Computed values

Q: What does LDA give for a Zn substitutional on Pd (ZnPd) (site 1 of 2) in Pd3Ni4Ge4Si (Fmm2) (1 in 6)?
A: The density of states N(E) averaged over approximately EF ± 0.4 eV is 0.463 states/eV per atom.

Q: What does GGA-PBEsol give for Al4Zr2C5 (R-3m)?
A: The density of states N(E) averaged over approximately EF ± 0.4 eV is 0.174 states/eV per atom.

Task: estimate the AM05 result for a 2D sheet of HfZrS2Te2.
Answer: density of states N(E) averaged over approximately EF ± 0.4 eV 0.172 states/eV per atom

Q: What does vdW-DF-C09 give for a P substitutional on C (PC) (site 2 of 3) in Ta3NbC3 (R3m) (1 in 12)?
A: The density of states N(E) averaged over approximately EF ± 0.4 eV is 0.378 states/eV per atom.

Task: estimate the LDA result for Ti6CP5 (P2/m).
Answer: density of states N(E) averaged over approximately EF ± 0.4 eV 0.555 states/eV per atom

Task: estimate the revTPSS result for a neutral Ge antisite on the Si site (GeSi) (site 2 of 6) in Si6CGe5 (P3m1) (36-atom cell).
Answer: density of states N(E) averaged over approximately EF ± 0.4 eV 0.087 states/eV per atom

Task: estimate the r²SCAN result for a Bi substitutional on Sn (BiSn) (site 2 of 2) in GeSi2C2Sn (P3m1) (16.7% Bi).
Answer: density of states N(E) averaged over approximately EF ± 0.4 eV 0.107 states/eV per atom

Q: What does LDA give for Pt substituting for Pd (12-fold site) in Pd5InAs (P4/mmm) (1 in 20)?
A: The density of states N(E) averaged over approximately EF ± 0.4 eV is 0.217 states/eV per atom.

Task: estimate the GGA-PBEsol result for NaLiCa6N2 (P-6m2).
Answer: density of states N(E) averaged over approximately EF ± 0.4 eV 0.553 states/eV per atom

Q: What does r²SCAN give for Ru substituting for Mo (site 1 of 2) in MoN (P63/mmc) (1 in 16)?
A: The density of states N(E) averaged over approximately EF ± 0.4 eV is 0.422 states/eV per atom.

Task: estimate the AM05 result for a Zr substitutional on Ti (ZrTi) in TiMo2 (Fmmm) (12.5% Zr).
Answer: density of states N(E) averaged over approximately EF ± 0.4 eV 0.949 states/eV per atom

Q: What does MS2 give for a Ni substitutional on Zn (NiZn) in Ta2ZnS4 (P-3m1) (1 in 4) (remark: doubtful)?
A: The density of states N(E) averaged over approximately EF ± 0.4 eV is 0.182 states/eV per atom and the spin polarization near EF is -43.93 %.

Q: What does r²SCAN give for NbWSe4 (P-6m2)?
A: The density of states N(E) averaged over approximately EF ± 0.4 eV is 0.379 states/eV per atom.

Task: estimate the TPSS result for an Au substitutional on Ge (AuGe) in GeSb2Te4 (GST-124) (R-3m) (1 in 4).
Answer: density of states N(E) averaged over approximately EF ± 0.4 eV 0.466 states/eV per atom

Task: estimate the r²SCAN result for C54 TiSi2 (Fddd).
Answer: density of states N(E) averaged over approximately EF ± 0.4 eV 0.334 states/eV per atom

Task: estimate the TPSS result for a Bi substitutional on Si (BiSi) (site 1 of 2) in IrPtSi2 (Pmn21) (1 in 16).
Answer: density of states N(E) averaged over approximately EF ± 0.4 eV 0.181 states/eV per atom